[r2SCAN] O_i near the interface between amorphous Al2O3 and β-Ga2O3(-201), 0.7 Å into the β-Ga2O3 from interface 1, bonded to 1 Al + 1 Ga + 1 O at charge +1, bonded to 3 Al at charge -2 (remark: one site in one model; the same calculation in HSE06 missed its lab check): ε(+1/0) above the β-Ga2O3 valence band maximum = 0.49 eV